Simulation summary

formula & symmetry & method & result & lab value \\
\hline
CsPO$_{2}$S & No. 14 & r2SCAN meta-GGA & energy above hull 9 meV/atom; cohesive energy 4.45 eV/atom; density 3.12 g/cm³ & - \\
Ca$_{3}$Ga$_{2}$As$_{4}$ & No. 58 & r2SCAN meta-GGA & energy above hull 0.0 meV/atom; cohesive energy 3.64 eV/atom; density 4.31 g/cm³ & - \\
LaH3 & Fm-3m & r2SCAN meta-GGA & shear modulus 33.1 GPa; Young's modulus 87.4 GPa; Poisson ratio 0.32; density 5.45 g/cm³; hydrostatic bulk modulus 81.2 GPa; universal anisotropy index 16 & density = 5.36 g/cm³ (cubic, 298 K), bulk modulus = 90 GPa \\
BaGeRuO$_{5}$ & No. 15 & r2SCAN meta-GGA & quadrupole coupling size (Ge) 6.49 MHz; highest NQR line (Ge) 1.08 MHz; field gradient Vzz (Ru) 4.49 ×10²¹ V/m²; field gradient's asymmetry (Ru) 0.93; quadrupole coupling size (Ru) 49.9 MHz; highest NQR line (Ru) 13.4 MHz & - \\
ordered Cs$_{1.5}$Li$_{0.5}$PuSe$_{3}$ & No. 12 & r²SCAN+rVV10 & magnetisation 0.24 T & - \\
C13H12Cl2O6Zn & P-1 & HSE06 hybrid DFT & theoretical band gap 3.38 eV & - \\
SrLaPdPt & Amm2 & r2SCAN meta-GGA & electrons per atom (filled shells, La 5d) 2.1; band centre from the Fermi level (filled shells, La 5d) -2.64 eV; electrons per atom (filled shells, La 4f) 0.2; band centre from the Fermi level (filled shells, La 4f) -2.47 eV; electrons per atom (filled shells, Pd 4d) 9.5; band centre from the Fermi level (filled shells, Pd 4d) -2.95 eV & - \\
Nb$_{2}$Ni$_{3}$Ru$_{3}$ & No. 47 & r2SCAN meta-GGA & states at the Fermi level 0.69 per eV per atom & - \\
La$_{2}$YCu$_{6}$ & No. 191 & r2SCAN meta-GGA & volume 19.8 Å³/atom & - \\
Ba$_{2}$InAsSe$_{5}$ & No. 36 & r²SCAN+rVV10 & field gradient Vzz (In) 5.33 ×10²¹ V/m²; field gradient's asymmetry (In) 0.50; quadrupole coupling size (In) 99.5 MHz; highest NQR line (In) 16.2 MHz; field gradient Vzz (As) -12.4 ×10²¹ V/m²; field gradient's asymmetry (As) 0.26 & - \\
MnPt$_{6}$Au & No. 123 & r2SCAN meta-GGA & field gradient Vzz (Mn) -0.62 ×10²¹ V/m²; field gradient's asymmetry (Mn) 0.00; quadrupole coupling size (Mn) 4.98 MHz; highest NQR line (Mn) 1.49 MHz & - \\
RhPtP & F-43m & r2SCAN meta-GGA & interband ε2 (3 eV) 9.6; interband ε2 (5 eV) 12 & - \\
Mg$_{2}$IrAg & No. 123 & r2SCAN meta-GGA & mean Bader charge (Mg) 1.60 e; mean Bader charge (Ir) -2.14 e; mean Bader charge (Ag) -1.05 e & - \\
NbNi$_{6}$Ga & No. 123 & r2SCAN meta-GGA & quadrupole coupling size (Ga) 0.780 MHz; highest NQR line (Ga) 0.390 MHz & - \\
Tl9GdSe6 & I4/m & r²SCAN+rVV10 & sizes of spin moments (with spin-orbit coupling, Gd) 6.96 μB; net spin moment (with spin-orbit coupling) 6.98 μB per formula unit & - \\
KNaBeCl$_{4}$ & No. 11 & r²SCAN+rVV10 & mean Bader charge (K) 0.87 e; mean Bader charge (Na) 0.89 e; mean Bader charge (Be) 1.72 e; mean Bader charge (Cl) -0.87 e & - \\